Calculated properties

With r2SCAN, we obtain for tetragonal ThSiSe (I4/mmm) an average volume per atom of 23.7 Å^3/atom.